DFT results

| Formula | Symmetry | Case | Method | Remark | a_iso(³⁵Cl) [MHz] | Axial part b of the chlorine-35 hyperfine interaction (where A∥ = a + 2b) [MHz] |
|---|---|---|---|---|---|---|
| α-Al2O3 | R-3c | oxygen-site chlorine complexed with aluminum-site magnesium, charge +1, spin 1/2, about C1 symmetry, nucleus: Cl with 3 Al at 2.13 to 2.26 Å and 1 Mg at 2.32 Å, part of the defect, 2.75 Å from the atom with the most spin | r2SCAN on HSE06 geometries | this charge is never the stable one; the isotropic part lacks core polarization; in a test radical the isotropic part was over 25% off the all-electron value | -0.36 | 1.81 |